Calculated properties

LaPt₂Sn₂ (I4/mmm, No. 139); MACE-MPA-0 (machine-learned potential); volume per atom: 23.5 Å³/atom
L21 Fe₂GaV, biaxially strained by -0.75% in the (001) plane; HSE; calculated Eg^dir: 1.747 eV; strain energy: 2.018 meV per atom; direction-averaged in-plane stress σip (positive for tension): -3.862 GPa
HfCo₂Cu (P4/mmm, No. 123); r²SCAN+SOC; electronic density of states near the Fermi level (within about 0.2 eV): 0.416 states/eV per atom; largest on-site spin moment: 0.725 μB; magnitude of the largest atomic orbital magnetic moment: 0.032 μB
MnPd₂Ga (Fm3̄m, No. 225); r²SCAN+SOC; electronic density of states near the Fermi level (within about 0.2 eV): 0.434 states/eV per atom; largest on-site spin moment: 4.099 μB; magnitude of the largest atomic orbital magnetic moment: 0.009 μB
KLaTi₂O₆ (Imm2, No. 44); RS-DDH; calculated energy band gap: 3.43 eV
Ga2TaBiO8 (Cmmm), on the lattice of Ga2TaSbO8; GGA-PBEsol; calculated Eg^dir: 0.474 eV
CO₂ (carbon dioxide) (P4₃2₁2, No. 96); GGA-PBEsol; G_VRH: 137.8 GPa; isotropic Young's modulus in the Voigt–Reuss–Hill (VRH) scheme: 306.4 GPa; single-crystal elastic constant C11: 344.3 GPa; single-crystal elastic constant C12: 24.30 GPa; single-crystal elastic constant C13: 61.91 GPa; vs expt.: CO2 (solid, Pa-3): Young's modulus = 13.12 GPa (80 K)
ZrFe4Au (F-43m), -1% biaxial strain in the (001) plane; GGA-PBEsol; electronic density of states near the Fermi level (within about 0.2 eV): 1.035 states/eV per atom; spin polarization around the Fermi energy: -46.54 %; largest on-site spin moment: 1.962 μB; strain energy: 2.627 meV per atom; direction-averaged in-plane stress σip (positive for tension): -3.091 GPa
TaRu4CN4 (P3m1); r²SCAN; volume per atom: 10.5 Å³/atom
ZrTaNb₂N₄ (P3m1, No. 156); MACE-MPA-0 (machine-learned potential) (remark: without LO-TO splitting); highest Γ-point phonon frequency: 623 cm^-1
ScV₃N₄ (Cmmm, No. 65); PET-OMat-S (machine-learned potential); lowest zone-center optical phonon frequency (negative if imaginary): -172.6 cm^-1
Ti₂TaGe₂Si₄ (C222, No. 21); GGA-PBEsol; volume per atom: 14.5 Å³/atom
MgCo₅ (P6̄2m, No. 189); GGA-PBEsol; compression modulus: 151 GPa
Cs₂BiOF₅ (I4mm, No. 107); AM05; conduction-band effective mass: 1.29 m_0
HfSSe (P3m1, No. 156), at 8 GPa; r²SCAN+D3(BJ); calculated Eg^dir: 1.212 eV
BaScAgS₂Se (Cmcm, No. 63); TASK; calculated energy band gap: 1.96 eV